CSiTa$_{2}$ [#31] was studied in r²SCAN, where its λ$_{ep}$ equals 0.416 and its electron mean free path λ (300 K) equals 5.713 nm.
Within r²SCAN, intermetallic Zr2MoRh [Fm-3m] is found to have a λ$_{ep}$ of 0.345 and an electron mean free path λ (300 K) of 8.605 nm.
Ti3Ta [Cmcm] was studied in GGA-PBEsol, where its λ$_{ep}$ equals 0.979 and its electron mean free path λ (300 K) equals 1.920 nm.
Within r²SCAN, TiW [#74] is found to have a λ$_{ep}$ of 0.574 and an electron mean free path λ (300 K) of 3.715 nm.
AlMgNi$_{2}$ [#225] was studied in GGA-PBEsol (remark: doubtful: two programs disagree under PBEsol), where its λ$_{ep}$ equals 0.209.
Within r²SCAN, CNNb$_{4}$ [#12] is found to have a λ$_{ep}$ of 0.485 and an electron mean free path λ (300 K) of 5.949 nm.
NbTaW$_{4}$ [#35] was studied in r²SCAN, where its λ$_{ep}$ equals 0.325 and its electron mean free path λ (300 K) equals 13.80 nm.
AgInSnZr [#47] was studied in r²SCAN, where its λ$_{ep}$ equals 0.350 and its electron mean free path λ (300 K) equals 10.60 nm.